DFT results

B20 nickel monosilicide, Al substitutional on Si, 1 out of 16
functional: optB88-vdW
remark: doubtful: it includes the strain energy of another functional's geometry
substitution energy E_sub: -1.19 eV

Zr₄NbNi₅Sn₅ [R3m], Ge substitutional on Sn (site 5 of 5), 1 out of 15
functional: r2SCAN meta-GGA
substitution energy E_sub: -0.15 eV

Hf3ZrC2 [R-3m], Sc substituting for Hf, 1 in 12
functional: HSE06 hybrid DFT
remark: doubtful: it includes the strain energy of another functional's geometry
substitution energy E_sub: 0.15 eV

La₂SiO₅ (lanthanum monosilicate) [P2₁/c], vanadium substitutional on Si, 1 out of 4
functional: r2SCAN+rVV10
remark: doubtful: it includes the strain energy of another functional's geometry
substitution energy E_sub: 1.88 eV